At the DFT (r2SCAN) level, PdAuO2 (C2/m) shows a worst-axis ρ0λ of 390 ×10⁻¹⁶ Ω m².